First-principles data

crystal & symmetry & theory & calculated band gap on the k-point mesh, which may exceed the true gap (0 if below 0.1 eV) [eV] \\
\hline
MnNi3Ge2O8 & Pmc21, No. 26 & r2SCAN & 1.41 \\
FeB5Si4 & R3m, No. 160 & PBE & 0.00 \\
NaAgCrO3 & Fddd & r2SCAN & 0.38 \\
Rb2K2V2O5 & P21/c, No. 14 & PBE+U & 1.21 \\